Simulation summary

Within PBE+D3, the (11-20) surface of Al3PAs2 (P3m1) (6.0 Å film) is found to have an ionization energy of 5.2 eV.